According to LAK, TiSnSe4O12 (P-1) (remark: doubtful) has a hole effective mass mh* harmonically averaged over directions of 2.440 m₀. At the PBEsol level, monoclinic Ga2S3 (+3.38% shear strain between [001] and [010]) shows a hole effective mass mh* harmonically averaged over directions of 0.655 m₀, an energy relative to the unstrained structure of 1.948 meV/atom and a shear stress component of 0.853 GPa. As measured, unstrained NiO (NaCl type, rhombohedrally distorted, R-3m) has an ordered moment of 1.8 μB (for Ni). As measured, unstrained NiO (rocksalt, Fm-3m) has a hole mass of 6 m_e. At the PBEsol+U level, NiO (R-3m, #166) (-0.75% uniaxial strain along [1-100]) shows a hole effective mass mh* harmonically averaged over directions of 0.912 m₀, a largest on-site spin moment of 1.716 Bohr magnetons, an energy relative to the unstrained structure of 0.477 meV/atom and a uniaxial stress (+ tensile, − compressive) of -2.007 GPa. At the TASK level, NaFeAlH6 (P312) (+1.5% biaxial strain in the (0001) plane, other dimensions held) (remark: doubtful) shows a hole effective mass mh* harmonically averaged over directions of 7.141 m₀. According to HSE06+D3(BJ), C10H10Cl2HgN6O2 (P-1, #2) (at 1.5 GPa) (remark: doubtful) has a hole effective mass mh* harmonically averaged over directions of 1.507 m₀. According to HSE06, Rb2LiScH6 (Fm-3m) (remark: doubtful) has a hole effective mass mh* harmonically averaged over directions of 2.027 m₀. At the r2SCAN level, Cs3ScF6 (Fm-3m, #225) shows a hole effective mass mh* harmonically averaged over directions of 2.026 m₀. According to r²SCAN+D3(BJ), Xe (P63/mmc, #194) has a hole effective mass mh* harmonically averaged over directions of 1.666 m₀. According to SOGGA, YTaN2O (Pmc21) (at 20 GPa) has a hole effective mass mh* harmonically averaged over directions of 0.609 m₀. According to HSE06, LiLuNiPb (F-43m, #216) (+0.5% biaxial strain in the (001) plane) has a hole effective mass mh* harmonically averaged over directions of 0.180 m₀, an energy relative to the unstrained structure of 0.407 meV/atom and a mean biaxial stress (tension positive) of 0.742 GPa. According to PBEsol, Cd2AlBiO6 (R3) has a hole effective mass mh* harmonically averaged over directions of 1.904 m₀. At the r²SCAN+rVV10 level, SrHfPb2O6 (F-43m) (remark: doubtful) shows a hole effective mass mh* harmonically averaged over directions of 1.483 m₀. At the rev-vdW-DF2 level, InGeS3 (C2/m, #12) (remark: doubtful) shows a hole effective mass mh* harmonically averaged over directions of 0.685 m₀. According to TASK, Ba2ScBiO6 (R-3, #148) (on the lattice of Pb2ScBiO6) (remark: doubtful) has a hole effective mass mh* harmonically averaged over directions of 1.316 m₀. According to r2SCAN, SrRhO6Cl (P312, #149) has a hole effective mass mh* harmonically averaged over directions of 2.546 m₀. According to optPBE-vdW, HfS2O6 (P-3m1, #164) has a hole effective mass mh* harmonically averaged over directions of 1.846 m₀ and a median ħω of optical transitions of 8.119 eV.